Simulation summary

1. Hf7Ir [I4/mmm]: HSE volume 21 Å³ per atom
2. RaTiO3 [Pm-3m]: r2SCAN+D3(BJ)-ATM (remark: without LO-TO splitting) highest zone-center phonon 452 cm⁻¹
3. Cd2Pb2SnS5 [R3m]: PBEsol+U hole mass (harmonic mean over directions) 0.468 m_e
4. CsMgP [P4/nmm]: GGA-PBEsol volume 28 Å³ per atom
5. Sr4SbPBr2 [I-4m2]: HSE calculated smallest direct gap 1.989 eV
6. kesterite-type Li2CuPS4: DFT-LDA (remark: doubtful) electron effective mass 0.99 electron masses
7. YSc2InN4 [Cmmm], biaxially strained by +1% in the (001) plane, cell otherwise fixed: PET-OMAD-S (machine-learned potential) (remark: without LO-TO splitting) highest zone-center phonon 607 cm⁻¹
8. KInSiGeO6 [C2]: HSE volume 13 Å³ per atom